Calculated properties

GaSiSb (Pm) by r2SCAN+rVV10 => ρ_calc 4.73 g/cm^3, cohesion energy 3.63 eV per atom, DOS(EF) 0.021 per eV per atom
FeBi3 (Pnma) by r2SCAN+rVV10 => ρ_calc 10.42 g/cm^3, formation energy ΔEcp relative to the most competing phases 167 meV per atom, cohesion energy 2.97 eV per atom, DOS(EF) 0.49 per eV per atom